With r2SCAN-D4//ωB97X-D3(BJ), we obtain for gaseous Pt(MeCp) (name: (methylcyclopentadienyl)platinum) an IP_ad of 6.98 eV.

Calculations on gaseous GaH(NMe2)2 (name: bis(dimethylamido)hydridogallium) with B2GP-PLYP-D3(BJ)//ωB97X-D3(BJ) (remark: not checked against measurements) yield an IP_ad of 7.45 eV.

With r2SCAN-D4//ωB97X-D3(BJ), we obtain for gaseous Co(CO)2(NO)(CNMe) (name: dicarbonyl(methyl isocyanide)(nitrosyl)cobalt) (remark: not checked against measurements) an IP_ad of 7.74 eV, an EA (adiabatic) of 0.80 eV and a negative-ion vertical detachment energy of 1.49 eV.

Calculations on gaseous GaMe3 (name: trimethylgallium (TMGa)) with B2GP-PLYP-D3(BJ)//ωB97X-D3(BJ) (remark: not checked against measurements) yield an IP_ad of 8.52 eV.

Calculations on gaseous IrCl3 (name: iridium trichloride) with B2GP-PLYP-D3(BJ)//ωB97X-D3(BJ) (remark: not checked against measurements; a ground state's spin is unsure) yield an IP_ad of 9.26 eV, an EA (adiabatic) of 3.36 eV and a negative-ion vertical detachment energy of 3.61 eV.

With ωB97M-V//ωB97X-D3(BJ), we obtain for gaseous c-C4H2F6 (name: 1,1,2,2,3,3-hexafluorocyclobutane) (remark: not checked against measurements) an IE_ad (rearranged cation structure) of 10.72 eV.

Calculations on gaseous TaF4(OtBu) (name: (tert-butoxo)tetrafluorotantalum) with B2GP-PLYP-D3(BJ)//ωB97X-D3(BJ) (remark: not checked against measurements) yield an IE_ad (rearranged cation structure) of 9.60 eV, an EA (adiabatic) of 0.57 eV and a negative-ion vertical detachment energy of 1.76 eV.

Calculations on gaseous c-C3F6 (name: hexafluorocyclopropane) with CCSD(T)//ωB97X-D3(BJ) (remark: not checked against measurements) yield an IE_ad (rearranged cation structure) of 10.27 eV and a negative-ion vertical detachment energy of 1.77 eV.

With B2GP-PLYP-D3(BJ)//ωB97X-D3(BJ), we obtain for gaseous MoO2Cl(NEtMe) (name: chloro(ethylmethylamido)dioxomolybdenum) (remark: not checked against measurements; the ion is at best metastable) an IP_ad of 8.92 eV.

With ωB97M-V//ωB97X-D3(BJ), we obtain for gaseous CF2Cl (name: chlorodifluoromethyl radical) an IP_ad of 8.38 eV and an EA (adiabatic) of 2.08 eV.

Calculations on gaseous CuClBr (name: bromochlorocopper) with ωB97M-V//ωB97X-D3(BJ) (remark: not checked against measurements) yield an IE_ad (rearranged cation structure) of 10.00 eV.

Calculations on gaseous SiH3F (name: fluorosilane) with r2SCAN-D4//ωB97X-D3(BJ) (remark: not checked against measurements) yield an adiabatic ionization potential (cation consists of loosely bound fragments) of 10.95 eV.